First-principles data

TaMnGe (P-62m), (10-10) surface, 11.1 Å film; HSE12s; theoretical electronic band gap 0.00 eV
PPb3Zr5 (P63/mcm), neutral zirconium vacancy (8-fold site), supercell of 36 atoms; BEEF-vdW; density of states N(E) averaged over approximately E_F ± 0.4 eV 0.624 states/eV per atom
Mg4Au3In (R-3m), (10-10) surface, 5.4 Å film; r2SCAN meta-GGA (remark: doubtful: the cells may differ in a second way, such as a distortion that only some of them made, so their differences needn't come from the stated change); workfunction 4.00 eV
Ra2AsI (R-3m), neutral I interstitial, 28-atom cell; B3LYP (remark: doubtful: differences from other cells or methods may come from unequal k-meshes, smearings or other settings); largest local magnetic moment (spin contribution) 0.324 Bohr magnetons
hexagonal Ga2S3, bismuth incorporated on the sulfur sublattice (site 3 of 3), 1 out of 18; PET-OMat-S (machine-learned potential); ΔE_sub 1.78 eV
Al2La3Mg (P-3m1), (10-10) face, t_film = 9.3 Å; HSE06 hybrid DFT; workfunction 3.22 eV
Hf4ZrSe6Te4 (P3m1), neutral Te vacancy (site 3 of 4), 45-atom cell, from the pure elements; rVV10; E_form 2.27 eV
ordered In0.5GaAl0.5O3 (C2/c); HSE06 hybrid DFT; heat of formation -2.14 eV per atom
Ba3GeO5 (P-43m), calcium incorporated on the barium sublattice, 1 out of 12; r²SCAN+D3(BJ); ΔE_sub -0.23 eV
AlBa3N3 (P63/m), neutral native aluminum interstitial, supercell of 42 atoms; r²SCAN+D4; net spin magnetisation per cell 1 Bohr magnetons; largest local magnetic moment (spin contribution) 0.086 Bohr magnetons
Y6TaNbO14 (C2/m), neutral O vacancy (site 1 of 5), 44-atom cell, from the pure elements; DFT (PBEsol); E_form 5.63 eV
Cd2Te3Zn (C2); r2SCAN meta-GGA; hole conductivity effective mass (directional harmonic mean) 0.234 m0
ordered Ba0.25Ca0.75ZnSn (C2/m); optB88-vdW (remark: doubtful: it includes the strain energy of another functional's geometry); heat of formation -0.53 eV per atom
Ag8Pt (I4/mmm); r2SCAN meta-GGA; cell length a 8.648 Å; lattice parameter c 4.084 Å
ordered Sn0.5Si0.25Ge0.25O2 (I-4m2); HSE06 hybrid DFT; theoretical electronic band gap 3.71 eV
pyrochlore Lu2O7Ru2; HSE06 hybrid DFT; density of states N(E) averaged over approximately E_F ± 0.4 eV 0.009 states/eV per atom; largest local magnetic moment (spin contribution) 1.419 Bohr magnetons
ordered ZnS0.625Se0.375 (R3m); MN15; theoretical widest DOS gap near the Fermi level E_F 3.959 eV; theoretical E_LUMO − E_HOMO 3.959 eV
PbS2Se2Sn2Zn (P1); DFT (PBEsol); energy relative to the composition-weighted average of PbSn2ZnS4 and PbSn2ZnSe4 in their Cm forms 6.339 meV/atom
ordered MoReS3.5Se0.5 (Pm), neutral sulfur vacancy (site 1 of 7), 24-site supercell, all Δμ = 0 relative to the elemental phases; rev-vdW-DF2 (remark: doubtful: it includes the strain energy of another functional's geometry); E_form 1.85 eV
Ba2SnTe3 (C2/c); r²SCAN+SOC (remark: doubtful); hole conductivity effective mass (directional harmonic mean) 1.151 m0
LaNi8Sr3 (R3m); r2SCAN meta-GGA; crystallographic density D_x 7.307 g/cm³; average nearest-neighbour interatomic distance 2.724 Å; cell length a 5.196 Å; lattice parameter c 25.41 Å; mean Sr–neighbor distance (16 nearest neighbors) 3.082 Å
HfTaC2 (P4/nmm), (101) surface, 9.0 Å film; r²SCAN+SOC (remark: doubtful: it includes the strain energy of another functional's geometry); surface energy per unit area 3.86 J m-2
Ta2Pd (Fmmm), (010) surface, 12.8 Å film; DFT (PBEsol); surface energy per unit area 2.60 J m-2
antiperovskite Sr3SnO (Pm-3m); MACE-MPA-0 (machine-learned potential); bulk modulus K 46 GPa